Within LAK, tetragonal TaNb2N3 (I4/mmm) is found to have a DOS near E_F (about ±0.2 eV) of 0.415 states/eV per atom.